Calculated properties

[r²SCAN + spin-orbit coupling] YPd2Sb [Fm-3m], holes (remark: The undoped crystal's own electrons and holes change the coefficient by 10 μV/K or more up to 10²¹ per cm³ at 300 K, up to 10²¹ at 600 K and up to 10²¹ at 900 K, and the second set's often at heavier doping and lower temperature too. Those values, of which some even have their sign reversed, hang on the overlap, and on giving electrons and holes the same relaxation time. HSE06 gives these bands no gap): thermopower S with 1e+18 carriers/cm³ at 600 K = -12 μV K⁻¹, thermopower S with 1e+19 carriers/cm³ at 600 K = -12 μV K⁻¹, thermopower S with 1e+20 carriers/cm³ at 600 K = -12 μV K⁻¹, thermopower S with 1e+21 carriers/cm³ at 600 K = -14 μV K⁻¹
[r²SCAN + spin-orbit coupling] monoclinic H₅O₈P₂Tl [C2/c], holes (remark: The holes are so heavy that they may hop rather than move in bands, which the calculation assumes): thermopower S with 1e+18 carriers/cm³ at 600 K = 790 μV K⁻¹, thermopower S with 1e+19 carriers/cm³ at 600 K = 591 μV K⁻¹, thermopower S with 1e+20 carriers/cm³ at 600 K = 394 μV K⁻¹, thermopower S with 1e+21 carriers/cm³ at 600 K = 201 μV K⁻¹
[r²SCAN+rVV10] orthorhombic CaIn₂Se₄ [Cccm], at 600 K: median velocity of phonons carrying heat along the worst-conducting direction = 1.5 km/s, median τ_ph (heat carriers, lowest-κ direction) = 4.7 ps
[r²SCAN+U] trigonal AlF₆GaV [P312], at 300 K: κ_ph ∥ a = 1.9 W/m-K, κ_ph ∥ b = 1.9 W/m-K, c-axis lattice thermal conductivity = 0.60 W/m-K
[r²SCAN] orthorhombic F₁₁Hf₂La [Ibam] (remark: without LO-TO splitting): highest phonon wavenumber at q = 0 (without LO–TO splitting) = 653 cm-1
[r²SCAN] cubic NpRh₃ [Pm3̄m]: density of states at the Fermi energy including spin-orbit interaction = 1.27 per eV per atom
[HSE06 + spin-orbit coupling] rhombohedral B₂CaGeO₆ [R3̄], electrons in the conduction band: thermopower S with 1e+18 carriers/cm³ at 600 K = -648 μV K⁻¹, thermopower S with 1e+19 carriers/cm³ at 600 K = -450 μV K⁻¹, thermopower S with 1e+20 carriers/cm³ at 600 K = -257 μV K⁻¹, thermopower S with 1e+21 carriers/cm³ at 600 K = -87 μV K⁻¹
[r²SCAN+U and HSE06] monoclinic CaF₅Mn [C2/c]: largest ω_LO among the polar modes = 731 cm-1